1. SiO2(101) (α-cristobalite, 4.9 single silanols/nm²), reaction O-H* + BF3 → O-BF2* + HF (first ligand exchange), 1.63 nm² cell: rev-vdW-DF2//r2SCAN+rVV10 (remark: r2SCAN+rVV10 missed its lab check on barriers) forward barrier from the adsorbed state 0.57 eV, transition-state energy relative to the separated reactants -0.01 eV, E(TS) − E(adsorbed products) 0.52 eV, effective barrier with desorption included (largest climb from any state to a later one along the reaction path) 0.59 eV